Simulation summary

According to r2SCAN, LaRhAl3 (I4mm, #107) has a maximum ρλ over the transport axes of 20.9 ×10⁻¹⁶ Ω m².
At the r2SCAN level, Ni8As2P (C2/m, #12) shows a plasma energy of 3.25 eV, an rms band velocity at the Fermi level of 3.35 ×10⁵ m/s, an interconnect figure of merit ρλ of 16.4 ×10⁻¹⁶ Ω m², a plasma frequency along the direction where it is lowest of 2.69 eV, a largest intraband plasma frequency of 3.52 eV and a ρλ product along the best axis of 13.9 ×10⁻¹⁶ Ω m².
According to r2SCAN, Ce2Cu5Zn2 (R-3m, #166) has a magnetization of 0.081 T and a spin polarization at the Fermi level of 17 %.
At the r2SCAN+U level, Mn2OF3 (Pnma, #62) shows a nearest-neighbour Mn–O distance of 1.87 angstrom and a nearest-neighbour Mn–F distance of 1.99 angstrom.